Simulation summary

Q: What does HSEsol give for a (010)-cut slab of Ba2InPbP (about 10 Å thick, orientation given in the ordered crystal's axes, with gallium in place of the outermost indium)?
A: The ionization potential is 3.31 eV.

Q: What does HSE06 hybrid DFT give for the (100) facet of Cu5GaAl2 (I4/mmm) (slab thickness = 8.4 Å)?
A: The electronic DOS in a window of about ±0.2 eV centered on the Fermi energy is 0.243 states/eV per atom.

Q: What does rVV10 give for Cu2MoBr6 (R-3)?
A: The lowest zone-centre optic mode frequency (negative when imaginary) is 43.19 cm-1.

Q: What does HSE06 hybrid DFT give for Sn substituting for As in Al6N3P2As (Pm) (1 in 4) (remark: doubtful: it includes the strain energy of another functional's geometry)?
A: The substitution energy E_sub is 2.79 eV.

Task: estimate the GGA-PBEsol result for a neutral Ni-on-Ru antisite in RuPt2NiAl4 (I4/mmm) (32-atom cell).
Answer: electronic DOS in a window of about ±0.4 eV centered on the Fermi energy 0.382 states/eV per atom

Task: estimate the PET-OMAD-S+D3(BJ) (machine-learned potential) result for Ge5C3 (I-42m).
Answer: C44 131.9 GPa, highest Γ-point phonon frequency of the simulation cell 689.7 cm-1, ν (Hill average) 0.212, empirical Vickers hardness estimate 15.35 GPa, v_L (polycrystal) 6.824 km s⁻¹ and shear sound speed (polycrystalline) 4.125 km s⁻¹

Q: What does HSE06 hybrid DFT give for the (11-20) facet of CuHfNS (R-3m) (slab thickness = 5.4 Å)?
A: The calculated minimum direct band gap is 1.906 eV.

Q: What does r2SCAN meta-GGA give for a 2D form of Pt5Se7Te3 (Cm) (2-layer-thick film) (remark: doubtful)?
A: The ionization potential is 5.24 eV.

Q: What does rev-vdW-DF2 give for a (110)-cut slab of CaY2Ru (about 10 Å thick, orientation given in the ordered crystal's axes, with barium in place of the outermost calcium)?
A: The electronic DOS in a window of about ±0.2 eV centered on the Fermi energy is 1.066 states/eV per atom.

Q: What does GGA-PBEsol give for the point defect Mo_Hf (next to 6 Hf and 8 Mn) in Hf3Mn2Ir (P4/mmm) (doped with 16.7% molybdenum)?
A: The electronic DOS in a window of about ±0.4 eV centered on the Fermi energy is 0.519 states/eV per atom, the total magnetization of the cell is 0.000 μ_B and the largest local magnetic moment (spin contribution) is 0.000 μ_B.

Task: estimate the GGA-PBEsol result for Lu4SeS3 (Pm-3m).
Answer: electronic DOS in a window of about ±0.4 eV centered on the Fermi energy 0.391 states/eV per atom, isotropic shear modulus μ (Hill approximation) 43.22 GPa, Hill-averaged Young's modulus 114.3 GPa, highest Γ-point phonon frequency of the simulation cell 281.2 cm-1, energy of mixing ΔE_mix (reference states: LuS and LuSe, both in space group Fm-3m) 22.63 meV per atom and ν (Hill average) 0.323

Q: What does GGA-PBEsol give for the point defect Sr_i× in Sr2Pd4Sn3As (P-4m2) (30-atom cell, μ_i = μ_i(pure element)) (remark: doubtful: a label or description may not fit the structure that was computed)?
A: The E_form is 2.17 eV.

Task: estimate the GGA-PBEsol result for the point defect N_i× in Cu8In3Sn (Cm) (36-atom cell, μ_i = μ_i(pure element)).
Answer: E_form 2.27 eV

Task: estimate the r2SCAN meta-GGA result for the point defect Li_Ag (site 2 of 4) in Ag4Al7 (P1) (site fraction 1/12).
Answer: electronic DOS in a window of about ±0.4 eV centered on the Fermi energy 0.292 states/eV per atom

Q: What does WC give for CoCrP2 (Pmc2_1)?
A: The net magnetic moment μ is 0.23 μ_B/atom.

Q: What does PET-MAD-S 1.6 (machine-learned potential) give for Ba2CaMgCd2P2As2 (Cm)?
A: The isotropic shear modulus μ (Hill approximation) is 29.22 GPa, the Hill-averaged Young's modulus is 72.86 GPa, the highest Γ-point phonon frequency of the simulation cell is 264.5 cm-1, the energy of mixing ΔE_mix (reference states: BaCaCdPAs and BaMgCdPAs, both in space group Cmc21) is -3.779 meV per atom, the ν (Hill average) is 0.247 and the v_L (polycrystal) is 4.209 km s⁻¹.